1. (100)-oriented alpha-TiAu surface, 8.3 Å thick: PET-OMat-S (machine-learned potential) specific surface energy 1.74 J/m^2
2. (100)-oriented La3AuAg3 surface (Imm2), 5.6 Å thick: MACE-MPA-0 (machine-learned potential) specific surface energy 0.78 J/m^2
3. (001)-oriented CaPt4Ge2 surface (P42/mnm), 5.9 Å thick: DFT-r2SCAN specific surface energy 1.41 J/m^2
4. (100)-oriented ZrAg5 surface (C2/m), 13.1 Å thick: r2SCAN+SOC (remark: doubtful: it includes the strain energy of another functional's geometry) specific surface energy 1.22 J/m^2
5. Ta4AuSiC2 (P-6m2), (11-20) surface, 7.9 Å film: MACE-MPA-0 (machine-learned potential) specific surface energy 2.31 J/m^2
6. (001)-oriented ZrPtGe surface (Pnma), 3.8 Å thick: DFT (LDA) (remark: doubtful: it includes the strain energy of another functional's geometry) specific surface energy 2.24 J/m^2
7. (100)-oriented Mg6RhAg surface (I4/mmm), 9.1 Å thick: rev-vdW-DF2 (remark: doubtful: it includes the strain energy of another functional's geometry) specific surface energy 0.97 J/m^2
8. (100)-oriented Fe2PdNi2 surface (P4/mbm), 6.7 Å thick: DFT-PBEsol specific surface energy 2.23 J/m^2
9. (110)-oriented Sc2RhPd surface (P4/mmm), 11.3 Å thick: WC (remark: doubtful: it includes the strain energy of another functional's geometry) specific surface energy 1.49 J/m^2
10. (010)-oriented CaYO4 surface (Cm), 5.6 Å thick: SOGGA (remark: doubtful: it includes the strain energy of another functional's geometry) specific surface energy 0.98 J/m^2
11. ZrRuNiIn (F-43m), (110) surface, 9.0 Å film: DFT-HSE06 (remark: doubtful: it includes the strain energy of another functional's geometry) specific surface energy 1.61 J/m^2
12. (100)-oriented La4In2O surface (I4/mmm), 4.9 Å thick: MACE-MPA-0 (machine-learned potential) specific surface energy 0.64 J/m^2
13. (10-10)-oriented TiPdIn surface (P63/mmc), 8.0 Å thick: DFT-HSE06 (remark: doubtful: it includes the strain energy of another functional's geometry) specific surface energy 1.77 J/m^2
14. (100)-oriented CsLiMgS2 surface (I-4m2), 4.2 Å thick: DFT-PBEsol specific surface energy 0.45 J/m^2
15. (10-11)-oriented Co4Pd surface (R-3m), 4.4 Å thick: MEAM (force field) specific surface energy 2.05 J/m^2
16. NiAu (P4/nmm), (110) surface, 8.0 Å film: DFT-PBEsol specific surface energy 1.66 J/m^2
17. (110)-oriented Pb2Sn2S3Se surface (P4mm), 11.7 Å thick: DFT-r2SCAN specific surface energy 0.06 J/m^2
18. (101)-oriented RuNi2Al3 surface (P4/mmm), 11.2 Å thick: DFT-r2SCAN specific surface energy 2.60 J/m^2
19. ZrTiSi (P4/nmm), (100) surface, 3.8 Å film: PET-OMAD-S (machine-learned potential) specific surface energy 2.15 J/m^2
20. (010)-oriented Ga3PAs2 surface (Cc), 17.8 Å thick: DFT-PBEsol specific surface energy 0.79 J/m^2
21. (110)-oriented RhCo2Al3 surface (P4/mmm), 4.1 Å thick: MACE-MPA-0 (machine-learned potential) specific surface energy 2.06 J/m^2
22. (11-20)-oriented CoNi2Cu surface (R-3m), 6.2 Å thick: DFT-r2SCAN specific surface energy 2.33 J/m^2
23. (110)-oriented Ti5Te4 surface (I4/m), 7.1 Å thick: DFT-PBEsol specific surface energy 0.51 J/m^2
24. Ca3Al2O6 (C3A) (I4/mmm), (101) slab, 10.8 Å thick: HISS (remark: doubtful: it includes the strain energy of another functional's geometry) specific surface energy 1.03 J/m^2
25. MnRhPtAl (F-43m), (110) surface, 8.6 Å film: PET-OMat-S (machine-learned potential) specific surface energy 1.55 J/m^2
26. (11-20)-oriented CsSrBiBr6 surface (P312), 7.6 Å thick: PET-OMAD-S+D3(BJ) (machine-learned potential) specific surface energy 0.22 J/m^2
27. (100)-oriented Ni2ZrGe2 surface (P4/nmm), 7.6 Å thick: r2SCAN+rVV10 specific surface energy 1.88 J/m^2
28. (110)-oriented Ba3Ag2Zn4 surface (C2/m), 8.6 Å thick: DFT-r2SCAN specific surface energy 0.65 J/m^2
29. (110)-oriented Rh2ZnB surface (Cmcm), 13.9 Å thick: PET-OMat-S (machine-learned potential) specific surface energy 1.80 J/m^2
30. YSi2 (P6/mmm), (10-11) surface, 10.4 Å film: HISS (remark: doubtful: it includes the strain energy of another functional's geometry) specific surface energy 0.56 J/m^2
31. (11-20)-oriented ScSnO2 surface (R-3m), 6.4 Å thick: DFT-HSE06 (remark: doubtful: it includes the strain energy of another functional's geometry) specific surface energy 1.01 J/m^2
32. (100)-oriented Rh3GeBi2 surface (Cmc21), 17.4 Å thick: r2SCAN+SOC (remark: doubtful: it includes the strain energy of another functional's geometry) specific surface energy 0.71 J/m^2